Crystal & Space group & Case & Method & Remark & Result \\
\hline
baddeleyite-type HfO$_{2}$ & - & vacant hafnium site complexed with an interstitial lithium atom ($\mathrm{Va_{Hf}}$–$\mathrm{Li_{i}}$), lowest-energy configuration for each charge state & HSE06 & not checked against measurements & relaxation volume in charge state -1 with the Fermi level at the valence band maximum 1.2 Å3; relaxation volume in charge state -1 with the Fermi level at the conduction band minimum 1.1 Å3; biaxial strain coefficient of the formation energy ((001) plane, tensile strain positive) in charge state -1, Fermi energy at the valence-band maximum -31 meV/%; ∂E$_{form}$/∂ε for [100] uniaxial loading with free lateral relaxation, tensile strain positive, charge -1, Fermi energy at the VBM -84 meV/% \\
zinc blende AlN with Zn on 6.25% of the cation sites and compensating vacancies on 2.08% of the N sites & - & stress-free, one quasi-random Al45Zn3N47 cell & LDA & not checked against measurements & relative energy with respect to the wurtzite phase 25.6 meV per formula unit \\
methylated amorphous SiO2 (a model of SiOCH), with 2.8 Si-CH3 and 1.4 OH per nm² & - & methanethiol adsorbed, 1.45 nm² cell & r²SCAN+rVV10 & one patch of a glass that a learned potential made; the slab may have a lower form & change in surface dipole moment per simulation cell upon adsorption (positive when its positive end faces outward) 0.02 e Å; ZPE correction to the adsorption energy 0.04 eV; ΔS$_{ads}$ (harmonic, 250 °C, 1 bar) -139 J/(mol K) \\
surface reaction RhH(CO)$_{4}$(ads) + O(ads) → RhH(CO)$_{3}$(ads) + CO$_{2}$(ads) on Rh(111) & - & - & rev-vdW-DF2 & this method puts whole depositions too far uphill; a bond is so stretched that an adsorbate may be little more than its pieces & reaction energy with each species adsorbed separately -0.17 eV \\
Al2Y & Fd-3m & Y on Al's site paired with interstitial Al, lowest such form found & RPBE + dilute-defect thermodynamics with r²SCAN vibrations & not checked against measurements & log10 of the equilibrium defect site fraction (per lattice site) at 400 °C, on-stoichiometry -29.6; log10 c$_{eq}$ (per lattice site) at 400 °C, Al-rich by 0.2 at.% -34.9; log10 c$_{eq}$ (per lattice site) at 400 °C, Y-rich by 0.2 at.% -24.0 \\
amorphous In-Ga-Zn-O (In:Ga:Zn = 1:2:1) & - & O atom (bonded to 1 In, 1 Ga and 1 Zn; 3.82 Å from the defect) at interstitial H (charge +1; as a hydroxyl; nearest metals Zn at 2.4 Å, Zn at 2.5 Å, Zn at 2.7 Å, Ga at 3.1 Å and Ga at 3.1 Å) & HSE06 on r²SCAN geometries & such values missed their lab check; a learned potential made the glass & nuclear quadrupole coupling constant C_Q of ¹⁷O 4.82 MHz \\
wurtzite GaN with Sc on 33.3% of the cation sites & - & (0001) film at +1% biaxial strain, one quasi-random Ga32Sc16N48 cell, single domain & r2SCAN & not checked against measurements & stiffness tensor element c$_{11}$ 276 GPa; stiffness tensor element c$_{12}$ 131 GPa; stiffness tensor element c$_{13}$ 118 GPa; stiffness tensor element c$_{33}$ 213 GPa; stiffness tensor element c$_{44}$ 83 GPa \\
titanium replacing one host atom in the outermost plane of the tungsten (100) surface & - & - & BEEF-vdW on rescaled rev-vdW-DF2 geometries & the same calculation in rev-vdW-DF2 missed its lab check on pure metals & substitution energy of Ti for W relative to bulk Ti and bulk W -1.33 eV; E$_{segr}$ from a like site at 4.6 Å depth to this site (negative if exothermic) -0.90 eV \\
B20-structured CoSi(001) / TiN(111) (Ti-terminated) coincidence interface containing interstitial N & - & area per solute 1.15 nm², supercell with 6:15 surface cells, rotation angle 0°, in-plane strains in TiN of 1.5% and -2.4% & RPBE & not checked against measurements; an idealized interface, with no sites tried inside the TiN; the interface was relaxed in a higher electronic state & E$_{seg}$,min (bulk interstitial reference in CoSi, negative = bound) -3.43 eV \\
SO$_{2}$ on clean Ru(0001) & - & intact molecule, surface coverage 0.99 nm^-2 & r²SCAN+rVV10 & - & surface deformation energy 0.10 eV; deformation energy of the adsorbate 1.00 eV; E$_{int}$ between the deformed adsorbate and surface -3.61 eV; nonlocal dispersion component of E$_{ads}$ -0.34 eV; ZPE change on adsorption 0.03 eV; highest harmonic ν̃ of the adsorbate 827 1/cm \\
aqueous conversion of [Cu(C2H7NO)(H2O)4]²⁺ (octahedral, doublet, ligand bound by 1 alcohol OH and 1 amine N, protonated at coordinated alcohol O) to [Cu(C2H7NO)(H2O)5]²⁺ (octahedral, doublet, ligand bound by 1 amine N, protonated at alcohol O) & - & balanced by liquid water; ligand, in any protonation state: ethanolamine & ωB97M-V/SMD//B3LYP-D4 with 12 explicit outer waters and a learned potential's vibrations & not checked against measurements; unsure by about 10 kJ/mol & ΔG⦵ at 25 °C 18.0 kJ/mol \\
reaction C2* → 2 C* on Si-terminated MnP-type RhSi(011) (axes b < a < c) & - & - & harmonic transition-state theory on r²SCAN+rVV10//rev-vdW-DF2 & the same calculation in rev-vdW-DF2 missed its lab check on barriers; the surface itself rearranges & log10(k$_{1}$/s⁻¹), forward step, T = 200 °C -18.8; log10(k$_{1}$/s⁻¹), forward step, T = 300 °C -13.2; log10(k$_{1}$/s⁻¹), forward step, T = 400 °C -9.3; log10 of the site-normalized backward rate constant in s⁻¹ at unit coverages, 300 °C -0.8 \\
gaseous ZrCl(OH)2 & - & name: chlorodihydroxozirconium & CCSD(T)//ωB97X-D3(BJ) & not checked against measurements & vertical ionisation energy (VIE) 7.11 eV; IE_ad 6.92 eV; vertical electron affinity (VEA) 0.60 eV; adiabatic EA 0.73 eV; vertical photodetachment energy of the anion 1.22 eV \\
gas-phase reaction [ZnPh2]2 → 2 ZnPh2 & - & - & a collision-limit estimate on PBE0-D3(BJ) & not checked against measurements; the dimer is a loose pair; at the collision or kT/h limit & log10(k∞,max/s⁻¹) at 200 °C 13.0 \\
Al & Fm-3m, cubic & interstitial nitrogen atom ($\mathrm{N_{i}}$), N at its preferred site, with 4 Al in its coordination shell & r2SCAN & rough, from a coarse k-mesh & relaxation volume 9.5 Å3 \\
the gas-phase dissociation GaMeI2⁺ → GaMeI⁺ + I & - & - & ωB97M-V//ωB97X-D3(BJ) & not checked against measurements & 0 K dissociation energy 0.71 eV \\
isolated neutral S–K atom pair & - & lowest state found, impact parameter b = 0, vs. E$_{cm}$ & scalar-relativistic CCSD(T) & not checked against measurements & closest-approach distance at 1000 eV 0.4451 angstrom; closest-approach distance at 3000 eV 0.2852 angstrom \\
cyclo[CH2CH2CH2CHCH] adsorbed on Al/Ni-terminated NiAl(110) & - & - & rev-vdW-DF2 & this method missed its lab check on binding energies & harmonic ΔG$_{ads}$ at 200 °C, 10 Pa 0.67 eV; harmonic ΔG$_{ads}$ at 300 °C, 10 Pa 0.90 eV; harmonic ΔG$_{ads}$ at 400 °C, 10 Pa 1.14 eV \\
Cr3Si-type Mo$_{3}$Sn & - & (111) surface orientation, [10-1] transport direction, no grain boundaries, purely diffuse surface scattering & r²SCAN + a Boltzmann size-effect model & not checked against measurements; its bulk resistivity comes from a calculation that missed its lab check & resistivity of a 5 nm wide square wire at 295 K 36.1 uOhm cm; resistivity of a 10 nm wide square wire at 295 K 26.5 uOhm cm; resistivity of a 20 nm wide square wire at 295 K 21.8 uOhm cm \\
the gas-phase dissociative ionization e⁻ + AlMe(tBu) → AlMe⁺ + tBu + 2 e⁻ & - & - & B2GP-PLYP-D3(BJ)//ωB97X-D3(BJ) & not checked against measurements & E$_{th}$ (thermochemical, 0 K) 9.01 eV \\
freestanding (100)-oriented film of rocksalt GaN (Fm-3m, 9 cation layers thick) & - & nothing adsorbed on either face & one-shot HSE06 on r²SCAN+rVV10 orbitals and geometries & not checked against measurements; the k-mesh can miss a band edge & χ (bulk CBM, two-surface average) 3.55 eV \\
wurtzite AlN & P6$_{3}$mc, hexagonal & aluminum-site beryllium complexed with nitrogen-site carbon (BeAl–CN), charge 0, C3v symmetry, atom: the defect's Be, with 3 N as neighbours & r2SCAN & - & Einstein frequency along the stiffest axis (all other atoms fixed) 634 1/cm; second-highest vibrational wavenumber from the single-atom partial Hessian (all other atoms frozen) 632 1/cm; ν̃_E (softest axis, all other atoms fixed) 487 1/cm \\
gaseous WO2(OiPr)2⁻ & - & doublet, anion of: diisopropoxodioxotungsten & ωB97X-D3(BJ) & - & ZPVE 5.501 eV \\
antipolar Pbca-ZrO$_{2}$ with 3.12% of the host cations replaced by titanium & - & cell and ions relaxed to zero stress, single Zr$_{31}$TiO$_{64}$ SQS cell & HSE06 on r²SCAN+rVV10 geometries & not checked against measurements & highest occupied energy level vs. that of the polar Pca2_1 polymorph, aligned on the anions -0.12 eV; conduction-band offset relative to the polar Pca21 phase (anion-aligned) -0.08 eV \\